- CdPt2Ga [Fmmm]: OFR2 average DOS within approximately ±0.4 eV of the Fermi level 0.291 states/eV per atom